According to PBEsol, Cs2KSbF6 [Fm-3m] has a V/N of 21 Å³/atom.

According to PET-OMat-S (machine-learned potential), Fe3NiN4 [P-43m] has a polycrystalline shear modulus in the Voigt-Reuss-Hill approximation of 50.51 GPa, a VRH-averaged elastic modulus E of 142.3 GPa, an elastic tensor component C11 of 311.6 GPa, an elastic tensor component C12 of 234.0 GPa, an elastic tensor component C44 of 60.22 GPa and a Voigt-Reuss-Hill Poisson ratio ν_VRH of 0.409.

According to HSE06+BSE, monoclinic AsFCl2 [Cm] (P = 2 GPa) has a lowest direct exciton binding energy of 0.503 eV, a spectral position of the lowest-energy bright exciton of 3.785 eV and a refractive index n at 589 nm with electron-hole interaction of 2.203.

According to HSE06+D3, trigonal Al4Ga4Te3SeS4 [P3m1] (uniaxial strain ∥ [11-20]: -4.5%, transverse dimensions constant) has a calculated Eg^dir of 1.007 eV, a strain energy of 18.09 meV/atom and a uniaxial stress σ (positive in tension) of -4.963 GPa.

At the HSE06 level, hexagonal V2Ce [P6/mmm] shows a V/N of 19 Å³/atom.

At the r2SCAN+D3(BJ) level, orthorhombic CBr2Se4 [Pna2_1] (P = 1.5 GPa) (remark: without LO-TO splitting) shows a highest-frequency Γ mode without LO–TO splitting of 904 cm^-1.

At the HSE12s+SOC level, Bi3Sb2Se [Immm] shows an average DOS within approximately ±0.2 eV of the Fermi level of 0.431 states/eV per atom.

According to PET-OMat-S (machine-learned potential), Hf4ZrAg5 [P4/mmm] has an elastic tensor component C44 of 55.80 GPa and a Voigt-Reuss-Hill Poisson ratio ν_VRH of 0.399.

According to mBEEF, trigonal VMnInCl6 [P312] has a calculated bandgap energy of 0.0 eV.

At the PBEsol level, tetragonal Ga2Ir2La [P4/nmm] shows an average DOS within approximately ±0.2 eV of the Fermi level of 0.461 states/eV per atom, a polycrystalline shear modulus in the Voigt-Reuss-Hill approximation of 40.64 GPa, a VRH-averaged elastic modulus E of 111.7 GPa, an elastic tensor component C11 of 208.4 GPa, an elastic tensor component C12 of 100.7 GPa and an elastic tensor component C13 of 125.8 GPa.

At the AM05 level, hexagonal BaHSeBr [P6_3mc] shows a V/N of 31 Å³/atom.

According to DSH, monoclinic Si2H4O2SSe [Pc] has a calculated Eg^dir of 5.748 eV.

According to r2SCAN+D3(BJ), SiSe2 [P-3m1] (-3% uniaxial strain along [11-20], other dimensions held) has a calculated bandgap energy of 0.4 eV. As measured, unstrained SiSe2 (phase not stated) has a band gap of 2.4 eV.

According to r2SCAN+rVV10, Sn3Nb2SSe9 [P3m1] has an average DOS within approximately ±0.4 eV of the Fermi level of 0.280 states/eV per atom.

At the TASK level, Te2Se [P63mc] shows an electron band mass of 0.17 mₑ.

At the r2SCAN level, orthorhombic Hg2Ba [Imma] shows a bulk modulus of 21 GPa.